Computed values

Calculations on MnZn$_{2}$InN in P4/mmm with PBEsol+DMFT yield a largest lasting moment of a d shell in the paramagnet of 3.226 μB and a largest instantaneous moment of a d shell of 3.446 μB.